{"formula": "trigonal GaAl₇N₈", "sg": "P3m1, #156", "case": "-2.25% (0001) biaxial strain, out-of-plane dimension fixed", "xc": "DFT-PBE", "computed E_gap [eV]": 3.56}